1. hydroxylated α-cristobalite SiO2(101) (single silanols, 4.9 OH/nm²), band of the rock of CH3 bonded to Ga (the lower in wavenumber of 2 such; 2 modes per cell) at the reacting site after the step Hf-O-H* + GaMe3 → Hf-O-GaMe2* + CH4 (earlier: HfCl4 binds at O-H and loses Cl as HCl, then H2O replaces the grafted group's Cl with OH, releasing HCl (three times)), 1.6 nm² cell: rev-vdW-DF2 (remark: not checked against measurements; the product may have lower forms) integrated IR absorption intensity per cell, polarised along the surface normal 6.7 km/mol